Computed values

[r2SCAN+rVV10] lithium cadmium aluminum telluride (LiCd2AlTe4) (space group Pmn21, No. 31): modulus of rigidity (G) = 14 GPa, Young's modulus (Y) = 36 GPa
[r2SCAN] intermetallic NbNi2Zn (space group Pmmn, No. 59): modulus of rigidity (G) = 44 GPa, Young's modulus (Y) = 123 GPa
[r2SCAN] Al2Ti2SnGeSiO13 (space group P3, No. 143): modulus of rigidity (G) = 83 GPa, Young's modulus (Y) = 215 GPa
[PBEsol] intermetallic CaCu2Au3 (space group P6/mmm, No. 191): modulus of rigidity (G) = 42 GPa, Young's modulus (Y) = 113 GPa
[r2SCAN+rVV10] 2H-TaTe2: modulus of rigidity (G) = 22 GPa, Young's modulus (Y) = 55 GPa
[r2SCAN] intermetallic OsGaAl (space group Fdd2, No. 43): modulus of rigidity (G) = 120 GPa, Young's modulus (Y) = 302 GPa
[r2SCAN+U] Ca2La2TaNbV2O12 (space group Pc): modulus of rigidity (G) = 80 GPa, Young's modulus (Y) = 205 GPa
[r2SCAN] α-Co2Si: modulus of rigidity (G) = 117 GPa, Young's modulus (Y) = 302 GPa; vs experiment: Young's modulus 150 GPa
[r2SCAN] magnesium arsenide (MgAs2) (space group I4122, No. 98): modulus of rigidity (G) = 20 GPa, Young's modulus (Y) = 53 GPa
[r2SCAN] strontium rhodium aluminum silicide (Sr2Rh3Al10Si4) (space group I4/mmm, No. 139): modulus of rigidity (G) = 56 GPa, Young's modulus (Y) = 142 GPa
[PBEsol] scandium silicide (Sc7Si12) (space group P6/m, No. 175): modulus of rigidity (G) = 65 GPa, Young's modulus (Y) = 161 GPa
[r2SCAN] ilmenite-type ZnTiO3 (space group R-3): modulus of rigidity (G) = 63 GPa, Young's modulus (Y) = 170 GPa